Simulation summary

compound; case; functional; maximum site-projected spin moment [μ_B]
CrPS4; sheet; DFT (PBEsol); 2.607